orthorhombic OsF6 | r2SCAN+rVV10 | average osmium spin moment with its induced spin polarisation included: 2 Bohr magnetons
cesium rubidium tungsten fluoride (Cs2RbWF6) (space group Fm-3m) | r2SCAN+U | average tungsten spin moment with its induced spin polarisation included: 3 Bohr magnetons
Eu1 Ga2 O12 Se4 (space group P2/m) | r2SCAN+U | average europium spin moment with its induced spin polarisation included: 6.99 Bohr magnetons
copper manganese gallium selenide (CuMnGaSe3) (space group Cm) | r2SCAN meta-GGA | average manganese spin moment with its induced spin polarisation included: 4.93 Bohr magnetons
calcium nickel manganese oxide (Ca3NiMnO6) (space group R-3c) | r2SCAN+U | average nickel spin moment with its induced spin polarisation included: 2 Bohr magnetons | average manganese spin moment with its induced spin polarisation included: 3 Bohr magnetons
barium manganese vanadium oxide (BaMn2V2O8) (space group I41/acd) | r2SCAN meta-GGA | average manganese spin moment with its induced spin polarisation included: 4.93 Bohr magnetons
chromium oxide (Cr2O5) (space group Pmmn) | r2SCAN meta-GGA | average chromium spin moment with its induced spin polarisation included: 0.75 Bohr magnetons
K2 O12 Ru1 Te3 (space group R-3m) | r2SCAN meta-GGA | average ruthenium spin moment with its induced spin polarisation included: 2 Bohr magnetons
KCu2H3Se2O10 (space group C2/m) | r2SCAN+U | average copper spin moment with its induced spin polarisation included: 1 Bohr magnetons
C14 VBe2 (space group P63/mmc) | r2SCAN meta-GGA (remark: With all its spins parallel, the crystal lies 0.43 meV per spin above this order in r2SCAN, which is far less than in the model. So its spins don't follow the model, and none of these values can be relied on) | average vanadium spin moment with its induced spin polarisation included: 0.81 Bohr magnetons
K2InCrF6 (space group Pmmn) | r2SCAN+U | average chromium spin moment with its induced spin polarisation included: 3 Bohr magnetons
lanthanum nickel aluminum oxide (La3NiAl2O9) (space group P-3m1) | r2SCAN meta-GGA | average nickel spin moment with its induced spin polarisation included: 1 Bohr magnetons
SrPtSbO6 (space group P312) | r2SCAN meta-GGA | average platinum spin moment with its induced spin polarisation included: 1 Bohr magnetons
EuIrP (space group P213) | r2SCAN+U | average europium spin moment with its induced spin polarisation included: 7 Bohr magnetons
barium cobalt fluoride (Ba2CoF6) (space group C2/m) | r2SCAN+U | average cobalt spin moment with its induced spin polarisation included: 3 Bohr magnetons
TiOBr (space group Pmmn) | r2SCAN+U+rVV10 | average titanium spin moment with its induced spin polarisation included: 1 Bohr magnetons
barium tin vanadium oxide (Ba4Sn3VO12) (space group I4/mmm) | r2SCAN+U | average vanadium spin moment with its induced spin polarisation included: 1 Bohr magnetons
Bi3RuO7 (space group C2221) | r2SCAN meta-GGA | average ruthenium spin moment with its induced spin polarisation included: 2.51 Bohr magnetons
Zr-Ru-Rh-Sn compound ZrRuRhSn (space group F-43m) | r2SCAN meta-GGA | average ruthenium spin moment with its induced spin polarisation included: 0.52 Bohr magnetons | average rhodium spin moment with its induced spin polarisation included: 0.48 Bohr magnetons
protactinium molybdenum oxide (PaMo4O12) (space group I4/mmm) | r2SCAN meta-GGA | average molybdenum spin moment with its induced spin polarisation included: 0.95 Bohr magnetons
orthorhombic perovskite NaFeF3 | r2SCAN+U | average iron spin moment with its induced spin polarisation included: 4 Bohr magnetons
titanium vanadium oxide (Ti2VO5) (space group C2/c) | r2SCAN+U | average vanadium spin moment with its induced spin polarisation included: 3 Bohr magnetons
Ti-Fe-Al compound TiFe2Al5 (space group I4/mmm) | r2SCAN meta-GGA | average iron spin moment with its induced spin polarisation included: 2.21 Bohr magnetons
Ge1 K1 Se3 V1 (space group P21/m) | r2SCAN+rVV10 | average vanadium spin moment with its induced spin polarisation included: 2 Bohr magnetons
lanthanum zinc manganese oxide (La2ZnMnO6) (space group C2/m) | r2SCAN+U | average manganese spin moment with its induced spin polarisation included: 3 Bohr magnetons
magnesium manganese fluoride (MgMnF4) (space group C2/c) | r2SCAN+U | average manganese spin moment with its induced spin polarisation included: 5 Bohr magnetons
Rb2WBr4Cl2 (space group C2/m) | r2SCAN+U+rVV10 | average tungsten spin moment with its induced spin polarisation included: 2 Bohr magnetons
strontium cobalt ruthenium oxide (SrCoRuO5) (space group C2/c) | r2SCAN meta-GGA | average cobalt spin moment with its induced spin polarisation included: 3.51 Bohr magnetons | average ruthenium spin moment with its induced spin polarisation included: 2.51 Bohr magnetons
sodium magnesium iron oxide (Na3Mg2FeO6) (space group C2/m) | r2SCAN+U | average iron spin moment with its induced spin polarisation included: 3 Bohr magnetons
Zr-Fe compound Zr3Fe (space group C2/m) | r2SCAN meta-GGA | average iron spin moment with its induced spin polarisation included: 1.09 Bohr magnetons
strontium manganese zirconium oxide (Sr3Mn2ZrO9) (space group P-3m1) | r2SCAN meta-GGA | average manganese spin moment with its induced spin polarisation included: 2.94 Bohr magnetons
manganese chromium iridium oxide (MnCr2IrO8) (space group Cmmm) | r2SCAN meta-GGA | average manganese spin moment with its induced spin polarisation included: 2.72 Bohr magnetons | average chromium spin moment with its induced spin polarisation included: 1.64 Bohr magnetons